Computed values

The reaction O-[C6H11]* + HfCl4 → O-HfCl3* + [C6H11]Cl at a full inhibitor layer of 3-hexyne (bound by hexyne + H* → C6H11*; 2.8 per nm²) on Cu2O(100) surface bearing 5.6 bridging OH groups per nm², representing the native oxide of copper (1.43 nm² cell) was studied in r²SCAN+rVV10 (remark: an unconfirmed saddle), where its reacting C-Cl distance at the transition state equals 1.72 angstrom.

The reaction O-[C6H11]* + MoO2Cl2 → O-MoO2Cl* + [C6H11]Cl at a full inhibitor layer of 3-hexyne (bound by hexyne + H* → C6H11*; 2.7 per nm²), less one molecule per cell, on amorphous MoO3 with 4.1 OH/nm² (model of the native oxide on Mo) (1.46 nm² cell) was studied in r²SCAN+rVV10 (remark: an unconfirmed saddle; one patch of a glass that a learned potential made), where its reacting C-Cl distance at the transition state equals 1.76 angstrom, its reacting Mo-O distance at the transition state equals 2.29 angstrom, its reacting C-O distance at the transition state equals 1.90 angstrom and its reacting Mo-Cl distance at the transition state equals 3.00 angstrom.